The removal of one surface atom as GeF(g) on OH/H-terminated Ge(100)-(2×1), one OH and one H per dimer with the OH all on one side of the row, with 2.3 OH per nm² replaced by F (1.28 nm² surface cell) was studied in rev-vdW-DF2//r2SCAN+rVV10 (remark: not checked against measurements; an upper bound), where its removal energy (at the easiest site found, with any ligands taken from the surface) equals 4.08 eV.

Within HSE06//r2SCAN+rVV10, the removal of one surface atom as GaF3(g) on GaN(0001), with three F for every four top Ga atoms, after replacing 5.7 N per nm² by 3 F each (1.05 nm² cell) (remark: not checked against measurements; a rebuilt layer, which a real surface needn't reach; an upper bound; the polar slab has an unscreened field) is found to have a removal energy (at the easiest site found, with any ligands taken from the surface) of 1.39 eV.